First-principles data

We ran r2SCAN meta-GGA on interstitial F (F_i) diffusion in tetragonal Ti2N (P42/mnm) (remark: not checked against measurements) and found that its E_m along [001] (no ZPE) is 0.14 eV and its ZPE-corrected diffusion barrier along [001] is 0.14 eV.
We ran r2SCAN+rVV10 on rescaled r2SCAN geometries on interstitial B (B_i) diffusion in tetragonal WSi2 (I4/mmm) (remark: not checked against measurements) and found that its E_m along [001] (no ZPE) is 2.08 eV and its E_m along [001] (incl. r2SCAN ZPE) is 2.05 eV.
When interstitial P (P_i) diffusion in hexagonal Ru (P63/mmc) is calculated with r2SCAN meta-GGA (remark: not checked against measurements; the small cell strains the interstitial, raising its energy; the small cell strains the saddle, raising its energy), the E_m along [001] (no ZPE) is 0.93 eV and the ZPE-corrected diffusion barrier along [001] is 0.92 eV.
When H migration by the interstitial mechanism in WC (P-6m2) is calculated with r2SCAN meta-GGA (remark: not checked against measurements), the E_m along [001] (no ZPE) is 0.72 eV and the ZPE-corrected diffusion barrier along [001] is 0.60 eV.
We ran PBEsol on rescaled r2SCAN geometries on interstitial Cl (Cl_i) diffusion in tetragonal CuAl2 (I4/mcm) (remark: not checked against measurements) and found that its E_m along [001] (no ZPE) is 0.83 eV and its E_m along [001] (incl. r2SCAN ZPE) is 0.81 eV.